## Zr2Ru3PdSi3(010) surface (Amm2), 16.3 Å film
r2SCAN meta-GGA results
average DOS within approximately ±0.2 eV of the Fermi level: 0.517 states/eV per atom

## DyAgPb (P63mc)
DFT (PBEsol) results
average DOS within approximately ±0.2 eV of the Fermi level: 2.361 states/eV per atom
spin polarization near E_F: -89.61 %
maximum atom-resolved spin moment: 4.676 Bohr magnetons

## Sn3Se4 (R-3m), two-dimensional (2D) nanosheet, 2 layers
DFT-LDA results
remark: doubtful
average DOS within approximately ±0.2 eV of the Fermi level: 0.484 states/eV per atom

## Heusler TiCo2Sn (Fm-3m), (110) surface, 4.2 Å film
DFT (PBEsol) results
average DOS within approximately ±0.2 eV of the Fermi level: 1.043 states/eV per atom
maximum atom-resolved spin moment: 0.000 Bohr magnetons

## W5Mo3(110) surface (P4/mmm), 6.7 Å film
WC results
remark: doubtful
average DOS within approximately ±0.2 eV of the Fermi level: 0.980 states/eV per atom

## HgBi2(10-10) surface (P-3m1), 7.8 Å film
r2SCAN meta-GGA results
remark: doubtful
average DOS within approximately ±0.2 eV of the Fermi level: 0.475 states/eV per atom

## HfTi2Al2(100) surface (P4/mbm), 14.7 Å film
rVV10 results
average DOS within approximately ±0.2 eV of the Fermi level: 1.156 states/eV per atom

## FeSi, slab model of the (110) surface, about 14 Å thick
TASK results
average DOS within approximately ±0.2 eV of the Fermi level: 0.264 states/eV per atom

## In2Se(001) surface (Cmcm), 12.0 Å film
r2SCAN meta-GGA results
average DOS within approximately ±0.2 eV of the Fermi level: 0.195 states/eV per atom

## RhCu5(100) surface (Cmmm), 5.5 Å film
HISS results
average DOS within approximately ±0.2 eV of the Fermi level: 0.303 states/eV per atom

## Au2InSn(100) surface (Pmmn), 4.2 Å film
HSEsol results
average DOS within approximately ±0.2 eV of the Fermi level: 0.400 states/eV per atom

## Sr2CaAu(100) surface (Pnma), 11.9 Å film
DFT (PBEsol) results
average DOS within approximately ±0.2 eV of the Fermi level: 0.889 states/eV per atom

## Sr2PbGe2(100) surface (Cmmm), 4.0 Å film
v2-sregTM results
remark: doubtful
average DOS within approximately ±0.2 eV of the Fermi level: 0.872 states/eV per atom

## UPS (P4/nmm)
PBEsol+D4 results
average DOS within approximately ±0.2 eV of the Fermi level: 1.613 states/eV per atom
spin polarization near E_F: 69.64 %
maximum atom-resolved spin moment: 1.616 Bohr magnetons
measured: ordered moment = 1.6 μB (ZrSiS type, for U)

## SrPtAl2 (R-3m)
HSE06 hybrid DFT results
average DOS within approximately ±0.2 eV of the Fermi level: 0.607 states/eV per atom
average Fermi velocity: 4.479 10⁵ m/s

## PdNi6 (R-3m)
DFT (PBEsol) results
average DOS within approximately ±0.2 eV of the Fermi level: 1.658 states/eV per atom
spin polarization near E_F: -78.11 %
G_VRH: 99.85 GPa
E_Hill: 260.6 GPa
elastic stiffness c11: 382.7 GPa
elastic stiffness c12: 157.2 GPa

## HfGe, slab model of the (001) surface, about 10 Å thick
HSE06 hybrid DFT results
average DOS within approximately ±0.2 eV of the Fermi level: 0.219 states/eV per atom

## GaSn2Sb(110) surface (I-42d), 6.7 Å film
r2SCAN meta-GGA results
average DOS within approximately ±0.2 eV of the Fermi level: 0.230 states/eV per atom

## Cr4Fe5 (I4/mmm)
OFR2 results
average DOS within approximately ±0.2 eV of the Fermi level: 0.782 states/eV per atom
spin polarization near E_F: 24.65 %
maximum atom-resolved spin moment: 2.266 Bohr magnetons

## Mg4Pt2PdAg (R-3m), (11-20) surface, 6.7 Å film
HSE06 hybrid DFT results
remark: doubtful
average DOS within approximately ±0.2 eV of the Fermi level: 0.323 states/eV per atom

## Sr2Pt2In (C2/c), (100) surface, 19.9 Å film
r2SCAN meta-GGA results
average DOS within approximately ±0.2 eV of the Fermi level: 0.443 states/eV per atom

## PdTe (R3m), (11-20) surface, 5.5 Å film
r2SCAN+rVV10 results
average DOS within approximately ±0.2 eV of the Fermi level: 0.486 states/eV per atom

## HfNi8 (I4/mmm), (100) surface, 7.6 Å film
DFT (PBEsol) results
average DOS within approximately ±0.2 eV of the Fermi level: 1.628 states/eV per atom
spin polarization near E_F: -61.50 %
maximum atom-resolved spin moment: 0.643 Bohr magnetons

## Ti2MoGe6 (C222)
DFT-LDA results
average DOS within approximately ±0.2 eV of the Fermi level: 0.316 states/eV per atom